compound  functional  result
CH2CHO* on Mo(321)  rev-vdW-DF2  minimum bond length from adsorbed-species carbon to surface molybdenum 2.27 Å; minimum bond length from adsorbed-species oxygen to surface molybdenum 2.12 Å; longest carbon-hydrogen bond length in the adsorbate 1.13 Å; d(C–C) in the adsorbate 1.46 Å; d_C–O of the adsorbed species 1.40 Å
CHC* on the Mo/N-terminated β-Mo2N(001) surface  rev-vdW-DF2  minimum bond length from adsorbed-species carbon to surface molybdenum 2.16 Å; d(C–C) in the adsorbate 1.36 Å; d_C–H of the adsorbed species 1.09 Å